Calculated properties

## orthorhombic In2Ca3As4 (space group Pnnm)
HSE06 results
theoretical VBM–CBM gap: 0.88 eV

## monoclinic C12H16Br2 (space group P2_1/c)
HSE06 results
theoretical VBM–CBM gap: 3.60 eV